bare non-crystalline HfO2, F atom (bonded to Hf of the surface) of reacted HF (split into F (on Hf) and H (on O)), coverage 0.84 × 10¹⁴ cm⁻² / r²SCAN+rVV10 (remark: one small patch, and a learned potential made the glass; other products may be lower) / F(adsorbate)-Hf(surface) bond distance 1.91 Å / height above the topmost non-hydrogen atom of the adsorbate-free surface 0.1 Å
short-circuited thin-film capacitor of (001)-oriented P4mm KNbO3 contacted by the SrO planes of two SrMoO3(001) electrodes, 17 cation planes thick, ending in NbO2, cubic perovskite SrMoO3 strained to fit the film, started as one domain, polarity named as it started / r²SCAN+rVV10 (remark: the same calculation in HSE06 missed its lab check; the film split into two opposed domains, so its polarization and field are only means; sensitive to the k-mesh; carriers spilled into the film in r2SCAN+rVV10, so barriers and fields reflect a pinned band edge, not the interface; rough, as the potential in the film isn't linear) / EC − EF at the interface that the polarisation points away from -0.38 eV / electron SBH at the interface on the head side of the polarization vector -0.38 eV / hole barrier height for polarization directed away from the interface 2.33 eV / hole SBH at the interface on the head side of the polarization vector 2.33 eV
amorphous InZnO_x (In/Zn = 1/2), Zn atom (neighbours O at 1.90, 1.91 and 1.94 Å; nearest metal In at 2.97 Å; 1.89 Å from the defect) at an O vacancy with one H 2.0 Å away (charge 0; as H on metal; the missing O was bonded to 2 In and 2 Zn; the metals nearest to the vacant site are Zn at 1.9 Å, In at 2.0 Å, In at 2.2 Å, Zn at 3.0 Å and Zn at 3.3 Å) / LAK on r²SCAN geometries (remark: not checked against measurements; a learned potential made the glass; it may ionize in a larger cell; the isotropic part lacks core polarization; this form is never the stable one in HSE06) / ⁶⁷Zn isotropic hyperfine parameter A_iso 56.0 MHz / smallest-magnitude principal value of the ⁶⁷Zn hyperfine tensor 48.3 MHz / principal value of A(⁶⁷Zn) with the second-largest magnitude 50.6 MHz / principal ⁶⁷Zn HFCC (largest in magnitude) 69.1 MHz
amorphous mixed oxide of indium, gallium and zinc in the atomic proportions 2:1:3, O atom (neighbours In at 2.16 Å (which has 6 O), In at 2.17 Å (6 O), In at 2.19 Å (5 O), In at 2.20 Å (5 O); 2.98 Å from the defect) at an O vacancy (charge +2; the missing O was bonded to 2 In and 2 Zn; nearest metals In at 2.3 Å, In at 2.6 Å, Zn at 2.7 Å, Zn at 3.0 Å and Zn at 3.1 Å) / r²SCAN with a full core hole (remark: such values missed their lab check; a learned potential made the glass) / ΔE_onset (O K-edge XAS, relative to the same atom without the defect) -0.22 eV / O K-edge absorption centroid shift relative to the same atom without the defect 0.03 eV
bare Si0.5Ge0.5(100) in the p(2×2) buckled-dimer reconstruction, C atom (in C8H13Pt; bonded to H, 2 C and Pt) of reacted Pt(MeCp)Me3 (split into C8H13Pt (on Ge and Si) and CH3 (on Si)), coverage 0.82 × 10¹⁴ cm⁻² / HSE06 ΔSCF on r²SCAN+rVV10 geometries (remark: not checked against measurements; one random arrangement of the alloy; other products may be lower; less sure, as electrons probably drifted into a level that the hole pulls down) / core-level C 1s binding-energy shift (relative to C bonded to H, 2 C and Pt in gaseous Pt(MeCp)Me3, C-C 1.43 Å, C-Pt 2.33 Å) -0.73 eV
the aqueous cleavage of the Si-O bond of Si(OH)2F-OSi(OH)3 (a cluster model of SiO2) by acid hydrolysis with H3O⁺, 4 further explicit waters, etchant at 1 mol/L, associative path / ωB97M-V/C-PCM//B3LYP-D4 (remark: this method missed its lab check; probably too high, as the hydronium must stay beside the bond) / activation free energy at 25 °C (largest rise from the reactants or any earlier minimum) 76.1 kJ mol⁻¹ / log10 k (Eyring, per bond, k in s⁻¹, 25 °C, 1 M etchant) -0.5
β-Si3N4(0001) with 6.0 Si-H and 6.0 NH per nm², etch step (*N)2(*NH)SiH + HF(g) + NH3(g) → (*N)2(*NH)SiF + H2(g) + NH3(g) (HF replacing H, with NH3 as the proton's relay), 1.50 nm² cell / RPBE//r²SCAN+rVV10 (remark: r2SCAN+rVV10 missed its lab check on barriers; a higher saddle may lie on the way; the saddle covers only part of the step) / barrier height ΔE‡ above the adsorbed pre-reaction complex 1.62 eV / relative TS energy (separated reactants = 0) 1.07 eV / reverse activation barrier with respect to the adsorbed final state 2.33 eV
interstitial H in amorphous In-W oxide (In:W = 14:1), Fermi level at the conduction band minimum, against ½H2 / HISS (remark: a learned potential made the glass; not checked against measurements; single trapped electrons weren't searched, and may be lower in hybrids) / standard deviation of the site-dependent formation energy for the charge state q = +1 0.31 eV / SD over sites of the formation energy E_f in the -1 charge state (non-hydride configurations excluded at -1) 0.22 eV
AlCl3 on Ni(111) / rev-vdW-DF2 (remark: this method missed its lab check on binding energies; some starts fell apart, so it may be short-lived) / harmonic-oscillator adsorption free energy at 10 Pa, 200 °C -0.60 eV / harmonic-oscillator adsorption free energy at 10 Pa, 300 °C -0.36 eV / harmonic-oscillator adsorption free energy at 10 Pa, 400 °C -0.12 eV
amorphous In-Ga oxide (In:Ga = 1:2), In atom (bonded to 4 O and 1 H; to 5 O without the defect; 1.95 Å from the defect) at an O vacancy holding one H (charge +1; as H on metal; the missing O was bonded to 1 In and 2 Ga; nearest metals Ga at 1.7 Å, In at 2.2 Å, Ga at 2.4 Å, In at 3.2 Å and Ga at 3.6 Å) / DFT-r2SCAN (remark: not checked against measurements; a learned potential made the glass; without the cell's charged background, about 0.2 eV higher per unit of positive charge; with the core hole its sign may differ) / initial-state indium 1s core-electron binding energy minus its mean value in the film without defects 0.74 eV / In 1s binding energy shift in the initial-state approximation, relative to the same atom without the defect 0.50 eV
adsorbate-free RuO2(110), etch step CF4(g) → CF3 (on 1 Ru) + F (on 1 Ru), where the CF3 is held only through its F, with no bond from its C to the surface (CF4 breaking its C-F bond), in-plane supercell area: 1.18 nm2 / r²SCAN+rVV10 (remark: r2SCAN+rVV10's magnetism here may be an artefact) / F-C separation at the saddle point (bond broken in the reaction) 2.04 Å / lower bound for the TS imaginary mode (magnitude) 231 cm⁻¹
WSi2 [I4/mmm], Nb migration by the vacancy mechanism, on W's site, paired with a vacancy of W / DFT-r2SCAN (remark: not checked against measurements; may not be converged with the cell's size; a structure wasn't relaxed in its final electronic state) / binding energy of the solute–vacancy pair (positive values mean binding) 0.02 eV
α-cristobalite SiO2(101) with 4.9 single silanols per nm², band of the C-H stretch of CH bonded to two C and Ru (5 modes per cell) at the reacting site after the step O-H* + RuCpEt(CO)2 → O-Ru(C5H5)(CO)2* + C2H6, 1.6 nm² cell / rev-vdW-DF2 (remark: such values missed their lab check in r2SCAN+rVV10; the product may have lower forms) / harmonic vibrational frequency (intensity-weighted average) 3160 cm⁻¹
Al_3 on clean C54 TiSi2(001), lowest-energy 2D structure, lying flat / r²SCAN+rVV10 (remark: the thin slab distorts; the surface is metastable, as it has a lower form) / shortest Al-Al internuclear distance in the cluster 2.57 Å / shortest adsorbate–Si(surface) distance 2.44 Å / sum of the Bader charges of the cluster atoms 1.87 e / total Hirshfeld spin moment of the cluster 0.0 μB / cluster–support adhesion energy, E_adh (gas-phase cluster fixed in the adsorbed geometry as reference, positive for binding) 7.87 eV
silicon carbide (SiC) [#216], (100) face, 19.6 Å slab, cut between atomic planes 1.09 Å apart, with Si outermost on one side and C on the other, reconstructed in a cell of 4.35 × 4.35 Å, on the side cut with C outermost, for the C atom 2.37 Å below the outermost atom / DFT-r2SCAN (remark: may depend on the slab's thickness) / net Bader charge -2.70 e / closest C-Si contact 1.889 Å
reaction Rh(acac)(cod)* → Rh(cod)* + acac* on Rh(111) precovered with 11.4 Al per nm², 1.57 nm² cell, acac: acetylacetonate, cod: 1,5-cyclooctadiene / harmonic transition-state theory on rev-vdW-DF2 (remark: this method missed its lab check on clean surfaces' barriers; the layer has a lower arrangement that the search missed; the search may have missed a lower arrangement of the layer; may be too fast, as any rise to the separated fragments isn't counted) / base-10 logarithm of the reactive sticking coefficient at 300 °C 0.0
amorphous InZnO_x (In/Zn = 5/1), In atom (bonded to 6 O; 3.64 Å from the defect) (the higher in coupling of 2 such) at an O vacancy (charge 0; the missing O was bonded to 3 In; nearest metals In at 1.6 Å, In at 1.9 Å, In at 2.1 Å, In at 3.6 Å and In at 3.6 Å) / DFT-r2SCAN (remark: such values missed their lab check, which had only other elements; a learned potential made the glass) / ¹¹⁵In quadrupolar coupling constant C_Q 177 MHz / asymmetry parameter of the nuclear quadrupole interaction 0.82
cubic yttria [#206], F replacing O complexed with interstitial H, charge -1, spin 1/2, about C1 symmetry, nucleus: Y with 6 O at 2.25 to 2.38 Å, 3.75 Å from the atom with the most spin / PBEsol on HSE06 geometries / Voronoi spin population of the atom 0.119 electrons
decomposition of surface-bound Al(CH3)2 to surface-bound Al(CH3) and CH3 on aluminum-terminated Ni2Al3(10-11) / harmonic transition-state theory on rev-vdW-DF2 (remark: this method missed its lab check on barriers) / log10 kf(200 °C) in s⁻¹ 12.8 / log10 kf(300 °C) in s⁻¹ 12.8 / log10 kf(400 °C) in s⁻¹ 12.8 / log10 of the reverse rate constant in s⁻¹ at 300 °C, per site at unit coverages 6.4
amorphous GaZnO_x (Ga/Zn = 1/1), 36 Zn atoms, quenched, defect-free, sample ID 8 / DFT-r2SCAN (remark: such values missed their lab check; a learned potential made the glass) / mean absolute C_Q(⁶⁷Zn) (all sites) 21.2 MHz / mean absolute ⁶⁷Zn quadrupolar coupling constant C_Q over the 29 sites coordinated by 4 O atoms 21.3 MHz / mean absolute ⁶⁷Zn quadrupolar coupling constant C_Q over the 7 sites coordinated by 5 O atoms 20.8 MHz
AlAs [F-43m], recoiling Al atom, bonded to 4 As, 144-atom cell at 0 K, kicked along [-1 -0.72 0.65], 11° from pointing at a bonded neighbour, on a line that passes 0.5 Å from the As atom 2.4 Å ahead / r²SCAN molecular dynamics (remark: not checked against measurements) / stored energy of the relaxed damage for a recoil energy of 22.6 eV 7.78 eV / stored energy of the relaxed damage for a recoil energy of 24.8 eV 8.19 eV
Si3H8* → SiH3SiHSiH3* + H* on the Si-terminated TaSi2(10-12) surface with 7.9 CH3/nm² preadsorbed, periodic surface cell of 1.53 square nanometres / r²SCAN+rVV10//rev-vdW-DF2 (remark: the same calculation in rev-vdW-DF2 missed its lab check on clean surfaces' barriers; the layer has a lower arrangement that the search missed; the saddle has no imaginary mode on a rigid slab; the surface itself rearranges; counts from the reactant's rearranged layer; the top may be too high, as its layer is in a higher form than the reactant's; the saddle is mainly another motion than the bond's breaking; it binds differently on the clean surface; further bonds break past the saddle) / ETS(covered) − ETS(clean), both relative to the gas phase 2.14 eV
N on O's site with added H near the interface of amorphous Al2O3 on amorphous InGaZn4O7, 2.2 Å into the amorphous InGaZn4O7 from interface 1 / HISS (remark: one site in one model; includes a wider rearrangement of the stack; the passivant doesn't stay bonded at the defect; not checked against measurements) / energy required to remove the H atom to a free neutral atom at fixed defect charge +3 3.63 eV
acetic acid adsorbed on Si(100)-(2×1), with one Br on each dimer atom, intact molecule, surface coverage 0.85 nm^-2 / r²SCAN+rVV10 / total Bader charge summed over the adsorbate atoms, net of nuclear charge -0.01 e / adsorbate-induced shift of the vacuum level -0.05 eV